zinc monoselenide (ZnSe) (space group R3m)
functional: r2SCAN0
theoretical band gap: 3.46 eV
measured: ZnSe (F-43m): band gap = 2.58 eV (298 K)

In2SeS (space group Pmn21)
functional: DFT-r2SCAN
theoretical band gap: 1.55 eV

LuH₂S₂Cl (space group P2₁/m)
functional: DFT (LDA)
theoretical band gap: 2.11 eV

ordered Mg₀.₅Hg₀.₅O (space group R3̄m), at 16 GPa
functional: DFT-PBEsol
theoretical band gap: 1.42 eV